[r2SCAN+rVV10] H/Si(111) at a coverage of one H on each first-layer Si, reaction Si-H* + Si2Cl6 → Si-Si(SiCl3)Cl2* + HCl (ligand exchange on a hydrogen-ended surface; SiCl3 = trichlorosilyl), simulation box cross-sectional area: 1.15 nm2: zero-point energy correction to the activation barrier from the adsorbed state = -0.10 eV, zero-point vibrational energy (ZPVE) correction to the transition state energy with respect to the isolated reactants = -0.09 eV, ΔZPE of adsorption prior to reaction = 0.01 eV, ΔZPVE from isolated reactants to isolated products = -0.05 eV